Computed values

formula & symmetry & case & functional & remark & result \\
\hline
Ag substituting for one Ti atom 1.0 Å beneath the Si-terminated (021) surface of C49-TiSi$_2$ & - & a < c < b axis convention, Ag leaves the site on relaxation & RPBE on rescaled rev-vdW-DF2 geometries & the same calculation in rev-vdW-DF2 missed its lab check on pure metals; the real surface would probably be partly covered by its own adatoms & E$_f$(Ag_Ti) with respect to solid Ag and Ti 2.30 eV; segregation energy relative to the equivalent site 4.5 Å below the surface (negative if this site is favored) -1.77 eV \\
bilayer of GaSe-type Ga2SSe (Se-Ga-Ga-S from the bottom) on SnS2 in AbC BccB stacking & - & registry given bottom first, anions in caps, strained to a shared lattice constant a & HSE06 on r2SCAN+rVV10 geometries & not checked against measurements & E$_{VBM}$ relative to the top-surface vacuum level, at k = Γ + 0.24(K − Γ) -6.589 eV; fraction of the VBM probability density in layer 1 from the bottom 6 %; fraction of the VBM probability density in layer 2 from the bottom 94 %; conduction band minimum at M relative to the top vacuum level -5.156 eV; CBM weight on layer 1 from the bottom 98 %; CBM weight on layer 2 from the bottom 2 % \\
the reaction SiH2Cl2* → SiH2Cl* + Cl* on Si-terminated NbSi2(10-12) precovered with 16.3 F per nm² & - & 1.53 nm² cell & RPBE//rev-vdW-DF2 & the layer has a lower arrangement that the search missed; the barrier may be far too high, as the path may not begin at the reactant's lowest pose; the surface itself rearranges; counts from the reactant's rearranged layer; the top may be too high, as its layer is in a higher form than the reactant's; may include a further rebuilding of the surface; it binds differently on the clean surface & ΔΔE_TS (covered − clean, each vs. gas phase) 6.16 eV \\
4H-SiC & - & Cl-for-C substitution next to a vanadium-for-Si substitution, 4H polytype, charge +1, spin 3/2, on the quasi-cubic site of C and the quasi-cubic site of Si, about Cs symmetry, nucleus: C with 4 Si at 1.87 to 1.89 Å, 5.9 Å from the atom with the most spin & DFT-HSE06 & - & A(¹³C) principal value (smallest in magnitude) 9.23 MHz; intermediate-magnitude principal value of the ¹³C hyperfine tensor 9.24 MHz; principal ¹³C hyperfine coupling constant of largest magnitude 10.6 MHz; core polarisation term of the ¹³C isotropic HFCC -0.04 MHz \\
a-Ga-Zn-O (cation ratio Ga:Zn = 1:1) & - & O atom (neighbours Ga at 1.90 Å (which has 4 O), Ga at 1.96 Å (4 O), Zn at 1.99 Å (3 O), Zn at 2.19 Å (4 O); 2.9 Å from the defect) at an O vacancy with one H 2.5 Å away (charge 0; as H on metal; the missing O was bonded to 1 Ga and 2 Zn; the metals nearest to the vacant site are Ga at 1.6 Å, Zn at 1.7 Å, Zn at 2.3 Å, Ga at 3.2 Å and Ga at 3.4 Å) & HSE06 on r2SCAN geometries & not checked against measurements; a learned potential made the glass; this form is never the stable one in HSE06 & isotropic component of the ¹⁷O hyperfine tensor -31.7 MHz; oxygen-17 principal hyperfine parameter A of smallest magnitude -23.3 MHz; principal ¹⁷O hyperfine coupling constant of intermediate magnitude -23.8 MHz; ¹⁷O HFC tensor principal value of greatest magnitude -47.9 MHz \\
As vacancy decorated with 2 F near the interface of Al$_2$O$_3$ on an As-terminated GaAs(001) substrate & - & d = 0.7 Å into GaAs, interface 1: upper As-term. GaAs(001)/Al$_2$O$_3$ & DFT-HSE06 & one site in one model; a metastable level; this method missed its lab check & defect transition level (0/-1) above E$_V$ of GaAs 0.67 eV \\
a-SiO$_2$ surface at a coverage of 4.1 OH/nm² & - & band of the Si-C stretch of CH2 bonded to C and Si (mixed with the skeletal bend at Si bonded to C, two Cl and O; one mode per cell) at the reacting site before the step O-H* + O-Si(nPr)Cl2* → (O)2Si(nPr)Cl* + HCl (earlier: Si(nPr)Cl3 binds at O-H and loses Cl as HCl), simulation cell of 1.5 nm² & DFT-PBEsol & not checked against measurements; one small patch, and a learned potential made the glass; rough, from few k-points & sum of the two in-plane components of the infrared intensity per cell 51 km/mol \\
Ir(111) with a quarter monolayer of O adsorbed at fcc hollows in a (2×2) pattern & - & Cl atom (in Cl4Mo; bonded to Mo, and to Ir of the surface; Cl-Mo 2.50 Å, Cl-surface Ir 2.40 Å; one of 2 alike) of reacted MoCl5 (split into Cl4Mo (on Ir and O) and Cl (on Ir)), coverage = 0.98/nm2 & RPBE ΔSCF on r2SCAN+rVV10 geometries & its lab check passed, but had no case like this; other products may be lower & Cl 2p3/2 binding energy (referenced to the Fermi level, calibrated to one measured line) 198.17 eV \\
Ga$_2$O$_3$ & R-3c, rhombohedral & corundum structure, uniaxial tension along [10-10], all other stress components relaxed & DFT-r2SCAN & - & d$_{min}$(Ga–O) at peak stress (neighbor pairs of the unstrained lattice) 1.88 Å; largest separation of initially neighbouring gallium and oxygen atoms at the highest stress reached 2.39 Å \\
a-Al$_2$O$_3$ on a-InGaZn$_4$O$_7$ & - & Al atom (bonded to 5 O at 1.82 to 1.92 Å; 4.6 Å from the defect's centre; 2.2 Å into the amorphous Al2O3 from the interface) at an O vacancy with added H (charge +3; 2.6 Å into the amorphous Al2O3 from the interface) in a stack & HSE06 ΔSCF & atoms' shifts narrowly missed their lab check; one small model of the interface; includes a wider rearrangement of the stack; atoms move off their sites; the passivant doesn't stay bonded at the defect; the frozen core made Al's shifts 12% off in test molecules & Al 2p core-level shift with respect to the mean binding energy in the interior of a-Al$_2$O$_3$ without the defect 0.57 eV \\
amorphous InGaZnO4 (cooled at 270 K/ps) & - & In atom (neighbours O at 2.09, 2.15, 2.17 and 2.19 Å; nearest metal Zn at 2.97 Å; 2.38 Å from the defect) at an O vacancy holding one H (charge 0; as H on metal; the missing O was bonded to 1 In, 1 Ga and 2 Zn; nearest metals Ga at 1.8 Å, Zn at 1.9 Å, Zn at 2.2 Å, In at 2.4 Å and Zn at 3.4 Å) & HSE06 on r2SCAN geometries & not checked against measurements; a learned potential made the glass; it may ionize in a larger cell; this method's Ga and In couplings were 30 to 70% too small in two measured radicals; the isotropic part lacks core polarization; this form is never the stable one in HSE06 & isotropic hyperfine parameter a for In-115 1475 MHz; smallest-magnitude eigenvalue of the In-115 hyperfine matrix 1431 MHz; ¹¹⁵In hyperfine coupling tensor principal component (intermediate in magnitude) 1434 MHz; A$_{max}$(¹¹⁵In) (hyperfine principal value of largest magnitude) 1560 MHz \\
reactant complex of the gas-phase protolysis ScCp2Cl + N2H4 → Sc(NH2NH)Cp2 + HCl & - & singlet spin state & ωB97X-D3(BJ) & - & entropy with respect to the infinitely separated reactants (298 K, 1 bar) -180.7 J/(mol K); Hirshfeld fragment charge (first reactant) -0.21 e \\
Ta$_2$C & P-3m1, trigonal & Mg diffusion by exchange with a vacancy, Ta-site substitutional–vacancy pair, vacancy also on the Ta site & PBEsol on r2SCAN geometries & the same calculation in r2SCAN missed its lab check & activation energy of diffusion at a fixed vacancy concentration 2.90 eV \\
Si2ON2 & Cmc21 & B on O's site & DFT-HSE06 & the host's gap may be too narrow & E(−/2−) - E$_{VBM}$ 5.21 eV; E$_{CBM}$ - E(−/2−) 1.39 eV; E(2−/3−) - E$_{VBM}$ 6.04 eV; E$_{CBM}$ - E(2−/3−) 0.55 eV \\
α-Al$_2$O$_3$ & - & nearest-neighbor F$_{\mathrm{O}}$–Zn$_{\mathrm{Al}}$ pair, charge -1, spin 1/2, about C1 symmetry, nucleus: O with 3 Al at 1.81 to 1.90 Å and 1 Zn at 1.93 Å, 1.93 Å from the atom with the most spin & DD-PBE0 on HSE06 geometries & this charge is never the stable one & ¹⁷O hyperfine coupling (A$_{xx}$ + A$_{yy}$ + A$_{zz}$)/3 -67.6 MHz; uniaxial hyperfine constant b of the oxygen-17 nucleus (A∥ = a + 2b) -6.39 MHz; ¹⁷O quadrupole coupling constant 1.91 MHz; site spin magnetisation (Voronoi-cell integration) 0.045 electrons \\
F-terminated monoclinic HfO$_2$(001) (7.6 bridging F/nm²) & - & C atom (bonded to 3 H and C) of intact adsorbed acetic acid, coverage = 0.95/nm2 & HSE06 ΔSCF on r2SCAN+rVV10 geometries & not checked against measurements; one of several forms of this termination; the surface is metastable, as it has a lower form & C 1s binding energy shift relative to C bonded to 3 H and C in gas-phase AcOH 0.01 eV \\